When MgMn2(PO4)2 (Amm2, no. 38) is calculated with r²SCAN+U, the average partial charge on magnesium by Bader partitioning is 1.78 e, the average partial charge on manganese by Bader partitioning is 1.60 e, the average partial charge on phosphorus by Bader partitioning is 3.86 e and the average partial charge on oxygen by Bader partitioning is -1.59 e. When Ba3Sn2Ge4 (C2/m, no. 12) is calculated with r2SCAN meta-GGA, the average partial charge on barium by Bader partitioning is 1.22 e, the average partial charge on tin by Bader partitioning is -0.44 e and the average partial charge on germanium by Bader partitioning is -0.69 e. When C21H36O8 (P1) is calculated with r²SCAN+rVV10, the average partial charge on carbon by Bader partitioning is 0.32 e, the average partial charge on hydrogen by Bader partitioning is 0.08 e and the average partial charge on oxygen by Bader partitioning is -1.21 e. When K6Na15Tl18H (Pm-3, no. 200) is calculated with r2SCAN meta-GGA, the average partial charge on potassium by Bader partitioning is 0.71 e, the average partial charge on sodium by Bader partitioning is 0.75 e, the average partial charge on thallium by Bader partitioning is -0.85 e and the average partial charge on hydrogen by Bader partitioning is -0.31 e. When Ni3Cu2Zn4 (C2/m, no. 12) is calculated with r2SCAN meta-GGA, the average partial charge on nickel by Bader partitioning is -0.22 e, the average partial charge on copper by Bader partitioning is -0.09 e and the average partial charge on zinc by Bader partitioning is 0.21 e. We ran r2SCAN meta-GGA on SbAs2P (P4mm, no. 99) and found that its average partial charge on antimony by Bader partitioning is 0.62 e, its average partial charge on arsenic by Bader partitioning is -0.05 e and its average partial charge on phosphorus by Bader partitioning is -0.51 e. When MnCo5Al4 (P4/mmm) is calculated with r2SCAN meta-GGA, the average partial charge on manganese by Bader partitioning is 0.48 e, the average partial charge on cobalt by Bader partitioning is -1.70 e and the average partial charge on aluminum by Bader partitioning is 2.00 e. When Sr2CrO4Cl (Pbcm) is calculated with r²SCAN+U, the average partial charge on strontium by Bader partitioning is 1.66 e, the average partial charge on chromium by Bader partitioning is 2.07 e, the average partial charge on chlorine by Bader partitioning is -0.82 e and the average partial charge on oxygen by Bader partitioning is -1.14 e. We ran r²SCAN+rVV10 on Cd2GeCl6 (P-31m, no. 162) and found that its average partial charge on cadmium by Bader partitioning is 1.21 e, its average partial charge on germanium by Bader partitioning is 1.17 e and its average partial charge on chlorine by Bader partitioning is -0.60 e. We ran r2SCAN meta-GGA on LuPd2Si (Pnma, no. 62) and found that its average partial charge on lutetium by Bader partitioning is 1.73 e, its average partial charge on palladium by Bader partitioning is -0.90 e and its average partial charge on silicon by Bader partitioning is 0.08 e. We ran r2SCAN meta-GGA on NiPtCuZn (F-43m, no. 216) and found that its average partial charge on nickel by Bader partitioning is 0.09 e, its average partial charge on platinum by Bader partitioning is -0.83 e, its average partial charge on copper by Bader partitioning is 0.22 e and its average partial charge on zinc by Bader partitioning is 0.52 e. When NiAgAu (P4/nmm, no. 129) is calculated with r2SCAN meta-GGA, the average partial charge on nickel by Bader partitioning is 0.19 e, the average partial charge on silver by Bader partitioning is 0.11 e and the average partial charge on gold by Bader partitioning is -0.29 e. When La2Mg3Pd2Al (Cm, no. 8) is calculated with r2SCAN meta-GGA, the average partial charge on lanthanum by Bader partitioning is 1.21 e, the average partial charge on magnesium by Bader partitioning is 1.07 e, the average partial charge on palladium by Bader partitioning is -2.84 e and the average partial charge on aluminum by Bader partitioning is 0.04 e. We ran r2SCAN meta-GGA on CrFe4Ga (Imma, no. 74) and found that its average partial charge on chromium by Bader partitioning is 0.49 e, its average partial charge on iron by Bader partitioning is -0.09 e and its average partial charge on gallium by Bader partitioning is -0.12 e. We ran r2SCAN meta-GGA on Ga2SbS4 (P4/nnc, no. 126) and found that its average partial charge on gallium by Bader partitioning is 1.31 e, its average partial charge on antimony by Bader partitioning is 0.93 e and its average partial charge on sulfur by Bader partitioning is -0.89 e. We ran r2SCAN meta-GGA on Na2B2Se7 (C2/c) and found that its average partial charge on sodium by Bader partitioning is 0.88 e, its average partial charge on boron by Bader partitioning is 0.87 e and its average partial charge on selenium by Bader partitioning is -0.50 e. When hexagonal GeSe is calculated with r²SCAN+rVV10, the average partial charge on germanium by Bader partitioning is 0.57 e and the average partial charge on selenium by Bader partitioning is -0.57 e. When Na6GaF12 (R-3) is calculated with r2SCAN meta-GGA, the average partial charge on sodium by Bader partitioning is 0.91 e, the average partial charge on gallium by Bader partitioning is 2.19 e and the average partial charge on fluorine by Bader partitioning is -0.64 e. We ran r2SCAN meta-GGA on Pd3PtCu3 (R-3, no. 148) and found that its average partial charge on palladium by Bader partitioning is -0.11 e, its average partial charge on platinum by Bader partitioning is -0.44 e and its average partial charge on copper by Bader partitioning is 0.26 e. When Y4NiTeSe2 (P2/m) is calculated with r²SCAN+rVV10, the average partial charge on yttrium by Bader partitioning is 1.67 e, the average partial charge on nickel by Bader partitioning is -2.12 e, the average partial charge on tellurium by Bader partitioning is -1.49 e and the average partial charge on selenium by Bader partitioning is -1.53 e. When La2RuRh3P4 (P-4m2, no. 115) is calculated with r2SCAN meta-GGA, the average partial charge on lanthanum by Bader partitioning is 1.58 e, the average partial charge on ruthenium by Bader partitioning is -0.15 e, the average partial charge on rhodium by Bader partitioning is -0.41 e and the average partial charge on phosphorus by Bader partitioning is -0.44 e. We ran r2SCAN meta-GGA on Mg8CuAu2 (Immm, no. 71) and found that its average partial charge on magnesium by Bader partitioning is 1.42 e, its average partial charge on copper by Bader partitioning is -3.50 e and its average partial charge on gold by Bader partitioning is -3.93 e. When Sr2CaZn (I4/mmm, no. 139) is calculated with r2SCAN meta-GGA, the average partial charge on strontium by Bader partitioning is 0.71 e, the average partial charge on calcium by Bader partitioning is 0.51 e and the average partial charge on zinc by Bader partitioning is -1.88 e. We ran r2SCAN meta-GGA on Y2TiAu3Al4 (P-4m2, no. 115) and found that its average partial charge on yttrium by Bader partitioning is 1.73 e, its average partial charge on titanium by Bader partitioning is 0.95 e, its average partial charge on gold by Bader partitioning is -2.98 e and its average partial charge on aluminum by Bader partitioning is 1.13 e. When Ca3GaGe2 (Pnma, no. 62) is calculated with r2SCAN meta-GGA, the average partial charge on calcium by Bader partitioning is 1.35 e, the average partial charge on gallium by Bader partitioning is -0.65 e and the average partial charge on germanium by Bader partitioning is -1.70 e. We ran r2SCAN meta-GGA on AgInTiS3 (Cmcm, no. 63) and found that its average partial charge on silver by Bader partitioning is 0.22 e, its average partial charge on indium by Bader partitioning is 0.90 e, its average partial charge on titanium by Bader partitioning is 1.87 e and its average partial charge on sulfur by Bader partitioning is -1.00 e. We ran r²SCAN+rVV10 on Mg(ClO2)2·6H2O (P42/nmc, no. 137) and found that its average partial charge on magnesium by Bader partitioning is 1.78 e, its average partial charge on hydrogen by Bader partitioning is 0.64 e, its average partial charge on chlorine by Bader partitioning is 1.01 e and its average partial charge on oxygen by Bader partitioning is -1.15 e. We ran r²SCAN+rVV10 on C13H11BrO5 (P-1, no. 2) and found that its average partial charge on carbon by Bader partitioning is 0.39 e, its average partial charge on hydrogen by Bader partitioning is 0.09 e, its average partial charge on oxygen by Bader partitioning is -1.18 e and its average partial charge on bromine by Bader partitioning is -0.07 e. When MgV6Ge6 (P6/mmm) is calculated with r2SCAN meta-GGA, the average partial charge on magnesium by Bader partitioning is 1.65 e, the average partial charge on vanadium by Bader partitioning is 0.71 e and the average partial charge on germanium by Bader partitioning is -0.98 e. We ran r2SCAN meta-GGA on Ca3YS4 (Pmmm, no. 47) and found that its average partial charge on calcium by Bader partitioning is 1.47 e, its average partial charge on yttrium by Bader partitioning is 1.86 e and its average partial charge on sulfur by Bader partitioning is -1.57 e. When CaLa2Rh4As3 (P-4m2, no. 115) is calculated with r2SCAN meta-GGA, the average partial charge on calcium by Bader partitioning is 1.29 e, the average partial charge on lanthanum by Bader partitioning is 1.55 e, the average partial charge on rhodium by Bader partitioning is -0.65 e and the average partial charge on arsenic by Bader partitioning is -0.60 e. We ran r²SCAN+U+rVV10 on Cs3SrCr2Br9 (P-3m1, no. 164) and found that its average partial charge on cesium by Bader partitioning is 0.86 e, its average partial charge on strontium by Bader partitioning is 1.55 e, its average partial charge on chromium by Bader partitioning is 1.28 e and its average partial charge on bromine by Bader partitioning is -0.74 e.